compound  space group  theory  non-dissociative N2 adsorption energy for structures optimised and evaluated with a machine-learning interatomic potential [eV]
Mn5GeB2(001)  I4/mcm, tetragonal  PET-MAD  -2.15
CeRu3B2(10-10)  P6/mmm, hexagonal  PET-MAD  -1.53
Sc6CN2(20-1)  C2/m, monoclinic  PET-MAD  -3.11
MAX-phase Zr2InN(10-10)  -  PET-MAD  -0.87
PuNi2Ga(001)  Pmma, orthorhombic  PET-MAD  -0.45
K2MnP2(010)  Ibam, orthorhombic  PET-MAD  -0.14